Formula	Space group	Case	Method	Remark	Result
uncovered (111) face of iridium	-	band of the skeletal bend at C bonded to Co, Ir and O (mixed with the Ir-C stretch of C bonded to Co, Ir and O; skeletal bend at Co bonded to six C and three Ir; the highest in wavenumber of 3 such; one mode per cell) at the reacting site after the step CoCp(CO)2 → Co(C5H5)(CO)* + CO*, slab model with a cell area of 1.0 nm²	rev-vdW-DF2	not checked against measurements; the product may have lower forms	out-of-plane IR intensity per cell 8.4 km/mol
the reaction SiH2I2* → SiHI2* + H* on Ni/Si-terminated NiSi(111) precovered with 1.9 Me-amd per nm²	-	1.54 nm² cell, Me-amd: N,N'-dimethylacetamidinate	harmonic transition-state theory on RPBE//rev-vdW-DF2	a pose with a barely broken bond is lower; an adsorbed state may be short-lived; it may split as it lands; the layer rearranges into a higher form than its reference, and a lower one may exist; the search may have missed a lower arrangement of the layer; getting through the layer probably has a higher barrier; only an estimate, as no saddle converged; the reactant is unbound in this method, so this means little	log10 k_fwd (s⁻¹) at 200 °C 7.2; log10 k_fwd (s⁻¹) at 300 °C 8.2; log10 k_fwd (s⁻¹) at 400 °C 8.9
6-layer WSe₂ multilayer stacked AbA BcB CaC AbA CaC BcB from the bottom up	-	site order: bottom to top, uppercase = anion	DFT-LDA	not checked against measurements	VB edge position relative to E_vac on the upper side -4.973 eV; energy of the conduction band bottom with the top-side vacuum level set to zero -4.046 eV
Ga₂O₃ (amorphous)	-	O atom (bonded to 3 Ga; 2.61 Å from the defect) at an O vacancy with one H 2.5 Å away (charge -1; as H on metal; the missing O was bonded to 3 Ga; the metals nearest to the vacant site are Ga at 1.1 Å, Ga at 1.6 Å, Ga at 2.5 Å, Ga at 3.1 Å and Ga at 3.4 Å)	HSE06 on r2SCAN geometries	such values missed their lab check; a learned potential made the glass; metals trap two of the electrons	¹⁷O quadrupole coupling C_Q (eQV_zz/h) 5.69 MHz
clean W(110) single-crystal surface	-	ordered monolayer of the phosphonic acid C6H2F5O3P (R-PO(OH)2 → RPO3H* + ½ H2, R = pentafluorophenyl), 3.54 molecules/nm², 2 per cell	BEEF-vdW on rev-vdW-DF2 geometries	not checked against measurements	energy change per molecule on reaction of the gas with the uncoated surface (negative if energy is released) -2.58 eV; bare-substrate work function 5.07 eV
Sc,W-codoped polar orthorhombic HfO₂ (Pca2₁) with 12.5% Sc and 6.25% W on the cation sites	-	no applied stress, one quasirandom Hf₂₆Sc₄W₂O₆₄ supercell, single-domain homogeneous reversal by way of the T phase (P4_2/nmc)	r2SCAN+rVV10	this method missed its lab check; the tetragonal structure is distorted; real films switch at far lower fields	intrinsic coercive field from the maximum slope of the switching path, forward 14.7 MV/cm; theoretical intrinsic coercivity from the steepest slope of the polarization-reversal path, backward 13.3 MV/cm
amorphous indium gallium zinc oxide with an atomic ratio of In:Ga:Zn = 1:2:1	-	Ga atom (bonded to 4 O; 3.72 Å from the defect) at an O vacancy holding one H (charge +1; as H on metal; the missing O was bonded to 1 In, 1 Ga and 1 Zn; nearest metals Ga at 1.8 Å, Zn at 2.3 Å, In at 2.6 Å, Ga at 3.2 Å and Zn at 3.3 Å)	LAK on r2SCAN geometries	such values missed their lab check; a learned potential made the glass; the sign means little, as η is near 1	⁷¹Ga C_Q 26.3 MHz
gaseous tmeda	-	name: tetramethylethylenediamine	G0W0@ωB97X-D3(BJ)//ωB97X-D3(BJ)	-	vertical ionization energy from occupied level 13 (counted from the HOMO, degenerate levels as one) 19.9 eV
bare monoclinic ZrO₂(001) slab	-	etch step (*Cl)3(*O)(*OH)ZrCl → the surface without it + ZrCl4(g) (ZrCl4 leaving; once the site has reacted with 4 HCl), lateral cell size: 1.07 nm²	RPBE//r2SCAN+rVV10	not checked against measurements; the saddle covers only part of the step; the surface is metastable, as it has a lower form	activation energy 1.29 eV; maximum energy increase from any state to any later state along the reaction path, counting desorption 1.29 eV
α-quartz SiO₂	-	(Al_Si + Liᵢ) complex, charge +1, spin 1/2, about C1 symmetry, nucleus: O with 1 Si at 1.61 Å, 1 Al at 1.73 Å and 1 Li at 1.96 Å, 2.76 Å from the atom with the most spin	PBEsol on HSE06 geometries	HSE06, which gave the structure, may spread the hole too far	isotropic ¹⁷O hyperfine constant A_iso -2.23 MHz; axial component of the ¹⁷O hyperfine tensor, (A∥ − A_iso)/2 -15.2 MHz; ¹⁷O NQCC -2.99 MHz; net spin within the atom's Voronoi cell 0.095 electrons
bare GaAs(110)	-	etch step *AsH2 + *AsH → *As + AsH3(g) (AsH3 forming from AsH2 and a neighbouring AsH; once the site has reacted with 3 HBr), 1.35 nm² cell	rev-vdW-DF2//r2SCAN+rVV10	not checked against measurements; other bonds change too; the initial surface may have a lower form	reaction energy (to the separated products, at the best site found) 0.81 eV
low-density amorphous structure of InGaZnO₄ at 5.53 grams per cubic centimetre	-	O atom (neighbours Ga at 1.82 Å (which has 4 O), Ga at 1.89 Å (4 O), Zn at 1.97 Å (4 O)), pristine, quenched model 7, 1 eV broadening, energies calibrated against the measured ZnO peak	r2SCAN with a full core hole	not checked against measurements; a learned potential made the glass	cross-section at the top of the only O K-edge NEXAFS peak 1.71 Mb
cubic Mo	Im-3m	brittle cleavage along a (100) sheet of Mg solutes occupying Mo lattice sites, Mg areal density 2.52 nm⁻², i.e. 1 per 4 in-plane primitive cells, uncharged cell, interlayer spacing 1.58 Å at the cut	r2SCAN meta-GGA	r2SCAN probably overstates the clean faces' magnetism	maximum atomic moment m_max at a rigid cleavage opening of 2.2 Å 1.00 μB; maximum local magnetic moment at large rigid separation 1.11 μB
MgZn7Se8	F-43m	Gd on Mg's site, an ordered alloy, with chemical potentials relative to the elements of 0 eV for Gd and 0 eV for Mg	r2SCAN with HSE06 band edges + a hydrogenic model with r2SCAN's band mass	the guest's 4f shell is frozen; not checked against measurements	formation energy E_f of the defect with charge 0 for a Fermi level at the top of the valence band 0.57 eV
Ni at the (20-21)[1-210] symmetric tilt grain boundary in hcp Ru	-	one solute atom per 0.72 nm²	DFT (PBEsol)	the same calculation in r2SCAN missed its lab check	segregation energy at the most stable site, relative to a substitutional site in bulk Ru (negative = favorable segregation) -0.43 eV
isolated Ir atom adsorbed on Si(111) capped by a full monolayer of CH₃, one per top Si atom	-	adsorption only, no surface reaction	r2SCAN+rVV10	this method missed its lab check; may include a change of the surface itself; an atom lies within the surface	energy released on adsorbing a free atom from vacuum (positive if exothermic) 5.69 eV